gas-phase dissociation CoCp(CO)(NCMe) → Co(CO)(NCMe) + Cp, NCMe: acetonitrile; B2GP-PLYP-D3(BJ)//ωB97X-D3(BJ) (remark: not checked against measurements; a ground state's spin is unsure; spin-contaminated); bond dissociation energy at 0 K 2.92 eV
partially F-terminated AlN(0001) (three F to every four top Al atoms), surface Al atom (bonded to F and 3 N; 1.8 Å below the adsorbate-free surface's top heavy atom) beside reacted ZnEt2 (split into C2H5Zn (on F) and C2H5 (on Al)), surface coverage 1.00 nm⁻²; PBEsol ΔSCF on r²SCAN+rVV10 geometries (remark: its lab check passed, but had no case like this; the slab has an unscreened polarization field; the slab's own field lowers the top's lines by roughly 0.55 eV against the substrate's; other products may be lower); ΔBE(Al 2p3/2) vs. the substrate peak -0.05 eV
gas-phase silylation reaction CrO2Cl2 + SiH2Cl2 → CrO2(SiHCl2)Cl + HCl; r²SCAN-D4//ωB97X-D3(BJ) (remark: not checked against measurements; a species has a lower, rearranged form); 298 K reaction enthalpy 69.9 kJ mol⁻¹
indium zinc oxide (amorphous, 1 In per 1 Zn), O atom (bonded to 4 In; 3.00 Å from the defect) at an O vacancy (charge 0; the missing O was bonded to 2 In and 2 Zn; nearest metals In at 1.7 Å, In at 2.0 Å, Zn at 2.1 Å, Zn at 2.5 Å and In at 3.6 Å); r2SCAN (remark: such values missed their lab check; a learned potential made the glass); nuclear quadrupole coupling constant C_Q of ¹⁷O -1.77 MHz; EFG asymmetry parameter η 0.32
α-cristobalite SiO2(101) slab with 4.9 single Si–OH groups per square nanometer of surface, reaction O-BH2* + H2O → O-BH(OH)* + H2 (co-reactant's ligand exchange; following O-H* + BH3 → O-BH2* + H2; the grafted B is bonded to one O of the surface), cell area 1.63 nm²; transition-state theory on RPBE//r²SCAN+rVV10 (remark: r2SCAN+rVV10 missed its lab check on barriers); base-10 logarithm of the forward reaction rate (s⁻¹ per vacant site) for the gaseous reactant at 1 Torr and 100 °C -3.8; base-10 logarithm of the forward reaction rate (s⁻¹ per vacant site) for the gaseous reactant at 1 Torr and 200 °C -3.0; base-10 logarithm of the forward reaction rate (s⁻¹ per vacant site) for the gaseous reactant at 1 Torr and 300 °C -2.5; base-10 logarithm of the forward reaction rate (s⁻¹ per vacant site) for the gaseous reactant at 1 Torr and 400 °C -2.1; log10 of the rate constant (s⁻¹) for reaction from the adsorbed state at 100 °C 3.4; log10 of the rate constant (s⁻¹) for reaction from the adsorbed state at 200 °C 5.2
bare Pt(111), W atom (in Cl3W; bonded to 3 Cl, and to 3 Pt of the surface) of the adsorbed product of the step WCl4* → WCl3* + Cl* (earlier: WCl5 dissociates at its bond to Cl), coverage 0.94 per nm²; r²SCAN on r²SCAN+rVV10 geometries (remark: the program warned about the relaxation's electronic state; the product may have lower forms); ground-state q_Bader(W) 1.93 e; net Bader charge of the core-ionized tungsten atom, core-hole charge included 1.44 e; change in adsorbate Bader electron population from the ground state to the core-hole state (overestimates electron transfer) 1.28
a-SiO2 with OH:Si = 1:6 (Si36O75H6 cell), reaction Si-O + H2S → Si-SH + H-O of one molecule with one Si-O bond, transition state for attack on a representative 1.61 Å Si–O bond, attacked Si coordinated by 4 O, leaving O by 2 Si at 156° to that bond; r²SCAN+rVV10 (remark: the glass is a bond-switching model); imaginary frequency ω_i of the unstable mode in an otherwise rigid glass 744 1/cm; distance of the departing oxygen atom from the attacked silicon atom 1.94 Å; distance between the attacked Si and the S of the molecule 2.35 Å; r(S_mol···H_transferred) 1.56 Å; O(leaving)–H(transferred) distance 1.26 Å
F_i in low-density a-InGaZnO4 (ρ = 5.53 g/cm³), site-averaged; HSE06 (remark: a learned potential made the glass; not checked against measurements; a lower hop is often missed; one hop doesn't show how mobile it is); lowest single-jump migration energy of F (charge -1) 1.14 eV